{"compound": "V2B3", "space_group": "Cmcm", "method": "revPBE", "N(E) within ~0.4 eV of E_F [states/eV per atom]": 0.401}
{"compound": "VCr2O6", "space_group": "P42/mnm", "method": "LDA+U", "largest local magnetic moment (spin contribution) [μB]": 2.525}
{"compound": "sodium lanthanum oxide (NaLaO2)", "space_group": "R-3m", "system": "(11-20) surface, d_slab = 5.4 Å", "method": "LDA", "calculated band gap [eV]": 1.79}
{"compound": "BiSbSeTe2", "space_group": "R3m", "system": "sheet, 2-layer", "method": "PBE+D3(BJ)", "remark": "doubtful", "electron affinity χ [eV]": 4.43}